1. Al16 Ga2 Ir3 Rh15 (C2/m), dopants far apart: r²SCAN+SOC density of states within about 0.4 eV of the Fermi level 0.331 states/eV per atom
2. B1 Ir2 Ni1 Sc1 (P4/mmm), neutral vacancy on the Sc sublattice, 30-site supercell: PBEsol (remark: doubtful: the average over energy may be far from the value at the Fermi level itself, and can even change the other way) density of states within about 0.4 eV of the Fermi level 0.551 states/eV per atom